At the DFT (LDA) level, SrCu2Sn in P63/mmc (remark: doubtful: it includes the strain energy of another functional's geometry) shows an energy of formation of -0.27 eV/atom.
At the DFT (r2SCAN) level, PbSn2SSe2 in No. 139 (remark: doubtful: it includes the strain energy of another functional's geometry) shows an energy of formation of -0.49 eV/atom.
According to DFT (PBEsol), Zr6C5 in No. 12 has an energy of formation of -0.92 eV/atom.
At the MACE-MPA-0 (machine-learned potential) level, Ba9Ga4 in No. 87 shows an energy of formation of -0.22 eV/atom.